DFT results

compound	symmetry	functional	result
RbTl2PbBr5	Immm	r2SCAN+rVV10	electron mass (along a) 0.15 m_e; electron mass (along b) 0.95 m_e; electron mass (along c) 1.6 m_e
Li4Ge5O12	P-1	r2SCAN	electron mass (at 13° from the normal to the ab plane) 0.43 m_e; electron mass (at 13° from b) 0.45 m_e; electron mass (at 6° from a) 0.49 m_e
K4U3MoO12	I4/mmm	r2SCAN+U	electron mass (along c) 46 m_e
TlCaPO4	P21/m	r2SCAN+rVV10	electron mass (along b) 0.64 m_e; electron mass (at 2° from a) 0.78 m_e; electron mass (at 2° from the normal to the ab plane) 1.2 m_e
RbLiNd2Se4	Cmcm	r2SCAN+rVV10	electron mass (along a) 0.27 m_e; electron mass (along b) 0.73 m_e; electron mass (along c) 1.8 m_e
Rb3Sr2NpS6	C2/m	r2SCAN+rVV10	electron mass (along b) 2.6 m_e; electron mass (at 3° from a) 6.7 m_e; electron mass (at 3° from the normal to the ab plane) 18 m_e
Rb2SnBrCl5	I4mm	r2SCAN+rVV10	electron mass (in the ab plane) 0.49 m_e; electron mass (along c) 0.42 m_e
Li2Cd2O3	C2/m	r2SCAN	electron mass (along b) 0.26 m_e; electron mass (at 12° from a) 0.29 m_e; electron mass (at 12° from the normal to the ab plane) 0.51 m_e
LiYMg2S4	P2/m	r2SCAN	electron mass (along b) 0.34 m_e; electron mass (along [101]) 0.39 m_e; electron mass (along [10−1]) 5.2 m_e
C13H14ClN3O3	P-1	r2SCAN+rVV10	electron mass (at 25° from [1−1−1]) 13 m_e; electron mass (at 5° from [01−1]) 38 m_e
Ba3SnS5	I4/mcm	r2SCAN+rVV10	electron mass (in the ab plane) 0.81 m_e; electron mass (along c) 0.89 m_e
FrOsCl6	C2/c	r2SCAN+rVV10	electron mass (along a) 2.4 m_e; electron mass (along b) 7.8 m_e; electron mass (normal to the ab plane) 48 m_e
K2Sr2NpO6	C2/m	r2SCAN	electron mass (along a) 17 m_e; electron mass (along b) 32 m_e
Sr2NpTiO6	C2/m	r2SCAN	electron mass (along b) 1.5 m_e; electron mass (along c) 2.0 m_e; electron mass (normal to the bc plane) 24 m_e
Tl3Zn2F7	I4/mmm	r2SCAN	electron mass (in the ab plane) 0.56 m_e; electron mass (along c) 2.6 m_e
Ba2InO3Cl	P4/nmm	r2SCAN	electron mass (in the ab plane) 0.32 m_e; electron mass (along c) 0.74 m_e
FeOF3	P-1	r2SCAN+U+rVV10	electron mass (along b) 36 m_e
CoW2Cl10	Cc	r2SCAN+U+rVV10	electron mass (at 27° from the normal to the bc plane) 1.4 m_e; electron mass (at 2° from [10−1]) 3.5 m_e
Sn2GeS4	P21/m	r2SCAN+rVV10	electron mass (at 3° from [101]) 0.20 m_e; electron mass (along b) 0.36 m_e; electron mass (at 17° from [10−1]) 4.3 m_e
Ba2Al6O11	Pnnm	r2SCAN	electron mass (along c) 0.41 m_e; electron mass (along a) 0.42 m_e; electron mass (along b) 0.47 m_e
Rb2PuI4Cl2	P-1	r2SCAN+rVV10	electron mass (along a) 9.2 m_e
C2HN3PbS	Pbca	r2SCAN+rVV10	electron mass (along c) 0.41 m_e; electron mass (along a) 0.46 m_e; electron mass (along b) 1.5 m_e
KFeCr2O8	C2/m	r2SCAN+U	electron mass (along b) 1.2 m_e; electron mass (normal to the bc plane) 10 m_e; electron mass (along c) 41 m_e
La2CuFeO6	C2/m	r2SCAN+U	electron mass (along b) 0.91 m_e; electron mass (along c) 1.1 m_e; electron mass (normal to the bc plane) 2.4 m_e
ScTaS4	P2/m	r2SCAN+rVV10	electron mass (along b) 0.15 m_e; electron mass (at 11° from [10−1]) 1.4 m_e; electron mass (at 7° from [101]) 5.9 m_e
Rb2PbCoO4	I-4	r2SCAN+U	electron mass (in the ab plane) 0.45 m_e; electron mass (along c) 0.25 m_e
RbLiNpSe3	Cmcm	r2SCAN+rVV10	electron mass (along c) 1.9 m_e; electron mass (along a) 4.4 m_e
C4H12Cl4N2Pt	Cmce	r2SCAN+rVV10	electron mass (along a) 0.51 m_e; electron mass (along c) 0.71 m_e
Cd2GeP4	Pnma	r2SCAN	electron mass (along b) 0.27 m_e; electron mass (along a) 0.39 m_e; electron mass (along c) 0.91 m_e
RbLaNb2O7	P4/mmm	r2SCAN	electron mass (in the ab plane) 0.38 m_e
LiPbNpBr6	P-31c	r2SCAN+rVV10	electron mass (in the ab plane) 41 m_e; electron mass (along c) 44 m_e
FeI3Cl4	Imm2	r2SCAN+U+rVV10	electron mass (along b) 0.91 m_e; electron mass (along c) 4.0 m_e; electron mass (along a) 15 m_e